First-principles data

1. β-Si3N4(0001) (initially 6.0 F/nm² + 6.0 NH/nm²) after 4.0 (N → 3 F) exchanges per nm², removal of one surface atom as SiF4(g), 1.50 nm² slab cell: RPBE//r²SCAN+rVV10 (remark: not checked against measurements; a rebuilt layer, which a real surface needn't reach; an upper bound) removal energy (at the easiest site found, with any ligands taken from the surface) 0.39 eV
2. missing O atom near the interface of amorphous Al2O3 with amorphous SiO2, 2-coordinated site (all Al) in amorphous Al2O3, 5.4 Å away from interface 2: TASK (remark: one site in one model; a metastable level in HSE06; the same calculation in HSE06 missed its lab check) transition level above valence band of amorphous Al2O3 (+1/0) 3.12 eV